molybdenum monophosphide (MoP) (space group P-6m2, #187), +1.6% strain along [0001], no Poisson relaxation | DFT (r2SCAN) | mean density of states in a window of roughly ±0.2 eV centred on EF 0.370 states/eV per atom | Fermi velocity averaged over the Fermi surface 6.423 10⁵ m/s | total energy per atom referenced to zero strain 5.847 meV atom⁻¹ | uniaxial tensile stress (negative in compression) 7.943 GPa
hcp Zn (space group P63/mmc), +2.4% biaxial strain in the (0001) plane | DFT (r2SCAN) (remark: doubtful: the average over energy may be far from the value at the Fermi level itself, and can even change the other way) | mean density of states in a window of roughly ±0.2 eV centred on EF 0.211 states/eV per atom
NbMoN2 (space group Imm2, #44) | DFT-PBEsol | mean density of states in a window of roughly ±0.2 eV centred on EF 0.358 states/eV per atom | Fermi velocity averaged over the Fermi surface 4.958 10⁵ m/s | G_VRH 217.1 GPa | polycrystalline Young's modulus (Hill) 541.6 GPa | Drude plasma energy ħω_p averaged over directions 4.963 eV | direction-averaged ρλ 10.74 10⁻¹⁶ Ω m²
B2 PdCu (space group Pm-3m, #221), uniaxially strained by +1% along [110] | DFT (LDA) (remark: doubtful) | mean density of states in a window of roughly ±0.2 eV centred on EF 0.706 states/eV per atom
WTiCSi (space group Pmm2, #25) | DFT-PBE | mean density of states in a window of roughly ±0.2 eV centred on EF 0.755 states/eV per atom | Fermi velocity averaged over the Fermi surface 2.584 10⁵ m/s
MnP-type palladium monosilicide (space group Pnma, #62) | DFT (r2SCAN) | mean density of states in a window of roughly ±0.2 eV centred on EF 0.224 states/eV per atom
ScRu (space group Pm-3m, #221), lattice parameters set to ScAg values | DFT (r2SCAN) | mean density of states in a window of roughly ±0.2 eV centred on EF 1.087 states/eV per atom | Fermi velocity averaged over the Fermi surface 4.649 10⁵ m/s
NbSiAs (space group P4/nmm, #129), (001) in-plane biaxial strain of -1.2% | DFT (LDA) | mean density of states in a window of roughly ±0.2 eV centred on EF 0.187 states/eV per atom